| compound | symmetry | functional | volume [Å³/atom] |
|---|---|---|---|
| La2PSe | Pmmn, #59 | r2SCAN+rVV10 | 28 |
| Al9Au2Y3 | Immm, #71 | r2SCAN | 19 |